Task: estimate the PBEsol result for a (10-11)-oriented surface of hafnium beryllium boride Hf<sub>3</sub>BeB<sub>5</sub> (P-62m, no. 189).
Answer: surface energy 3.76 J/m²